Calculated properties

## Au5Ta [P4/mmm, no. 123], uniaxially strained by -0.75% along [100]
LDA results
density of states within about 0.2 eV of the Fermi energy: 0.470 states/eV per atom
strain-induced change in total energy: 0.452 meV/atom
uniaxial stress (+ tensile, − compressive): -1.096 GPa

## PtIr2 [P-3m1, no. 164]
PBEsol results
density of states within about 0.2 eV of the Fermi energy: 1.145 states/eV per atom
avg. Fermi velocity vF: 4.846 10⁵ m/s
shear modulus (VRH average): 170.8 GPa
modulus of elasticity (Hill average): 440.9 GPa
elastic stiffness coefficient c11: 602.9 GPa
elastic stiffness coefficient c12: 244.9 GPa

## V2CrCN2 [I4/mmm, no. 139]
optB88-vdW results
remark: not the ground state
density of states within about 0.2 eV of the Fermi energy: 0.774 states/eV per atom
near-EF spin polarization: 5.86 %
maximum local spin moment: 1.377 Bohr magnetons

## GaIr [P21/c, no. 14]
PBEsol results
density of states within about 0.2 eV of the Fermi energy: 0.546 states/eV per atom